First-principles data

Calculations on a surface Ga atom (bonded to 4 O, and to Cl of the adsorbate; 1.8 Å below the adsorbate-free surface's top heavy atom) beside intact adsorbed SiHCl3 on bare amorphous InGaZnO4 (coverage 0.86 per nm²) with r2SCAN+rVV10 (remark: one small patch, and a learned potential made the glass; partly dissociated, with a bond stretched by over 18%; at best metastable, as a reacted form is lower) yield a Ga-O bond length (min) of 1.81 angstrom, a max. Ga-O bond distance of 2.09 angstrom and a Ga(surface)-Cl(adsorbate) bond distance of 2.64 angstrom.